First-principles data

With scalar-relativistic PBE0, we obtain for a single gas-phase pair of neutral Lu and Ta atoms (pair energy minus the sum of the isolated-atom energies, lowest state found) (remark: not checked against measurements; lacks spin-orbit coupling, which matters here) an interatomic potential at 1.8 Å of 4.167 eV, an interatomic potential at 2 Å of 0.465 eV and an interatomic potential at 2.2 Å of -0.851 eV.